Computed values

| Compound | Symmetry | Functional | Result |
|---|---|---|---|
| CsAgIrF6 | C2 | r²SCAN shifted to the HSE06 gap | n(589 nm) at 4° from c 1.53; refractive index at 589 nm nearly normal to the bc plane 1.74; refractive index n_b at 589 nm 2.01 |
| AcOAt | P4/nmm | r²SCAN+rVV10 shifted to the HSE06 gap | ordinary-ray index of refraction at a wavelength of 589 nm 2.30; n_c(589 nm) 2.22 |
| C2HCuN4O2 | P2_12_12_1 | r²SCAN+rVV10 shifted to the HSE06 gap | refractive index n along [100] at λ = 589 nm 2.96; refractive index n_b at 589 nm 3.28; n_c(589 nm) 3.82 |
| Ni5Te4O12Cl2 | C2/c | r²SCAN+U+rVV10 shifted to the HSE06 gap | n(589 nm) at 53° from the a axis 2.01; refractive index n_b at 589 nm 2.12; n(589 nm) at 18° from c 2.13 |
| TiPuCaO6 | P-31c | r²SCAN shifted to the HSE06 gap | ordinary-ray index of refraction at a wavelength of 589 nm 2.42; n_c(589 nm) 2.01 |
| Li5BiO5 | C2/m | r²SCAN shifted to the HSE06 gap | refractive index n_b at 589 nm 1.91; refractive index n along [100] at λ = 589 nm 1.91; index of refraction at 589 nm for light polarized perpendicular to the ab-plane 1.93 |
| Sn2Si2O7 | P-1 | r²SCAN shifted to the HSE06 gap | n(589 nm) nearly ⊥ ab 1.92; n(589 nm) at 41° from the b axis 1.92; n(589 nm) at 48° from the a axis 1.95 |
| Sr2LaTaN4 | Pmn21 | r²SCAN shifted to the HSE06 gap | refractive index n along [100] at λ = 589 nm 2.47; refractive index n_b at 589 nm 2.39; n_c(589 nm) 2.40 |
| tetragonal KSbF6 | P4_2/mcm | r²SCAN shifted to the HSE06 gap | ordinary-ray index of refraction at a wavelength of 589 nm 1.40; n_c(589 nm) 1.39 |
| Pd2HfF8 | C2/m | r²SCAN shifted to the HSE06 gap | refractive index n_b at 589 nm 1.65; refractive index at 589 nm nearly normal to the bc plane 1.66; n(589 nm) at 4° from c 1.92 |
| FrCuPuSe3 | Cmcm | r²SCAN+rVV10 shifted to the HSE06 gap | refractive index n along [100] at λ = 589 nm 2.48; refractive index n_b at 589 nm 2.53; n_c(589 nm) 1.48 |
| WFeMg2O6 | P1 | r²SCAN+U shifted to the HSE06 gap | n(589 nm) at 38° from c 2.21; n(589 nm) at 35° from the a axis 2.31; n(589 nm) at 51° from the b axis 2.40 |
| Mn2CsSbCl8 | R32 | r²SCAN+U+rVV10 shifted to the HSE06 gap | ordinary-ray index of refraction at a wavelength of 589 nm 1.95; n_c(589 nm) 2.03 |
| LaZnFe2O6 | Pm | r²SCAN+U shifted to the HSE06 gap | n(589 nm) at 45° from c 1.63; n(589 nm) at 42° from the a axis 2.51; refractive index n_b at 589 nm 2.54 |
| HfSrS3 | R3c | r²SCAN shifted to the HSE06 gap | ordinary-ray index of refraction at a wavelength of 589 nm 2.96; n_c(589 nm) 3.01 |
| Pm3CeRb4S8 | R-3m | r²SCAN+rVV10 shifted to the HSE06 gap | ordinary-ray index of refraction at a wavelength of 589 nm 2.08; n_c(589 nm) 1.99 |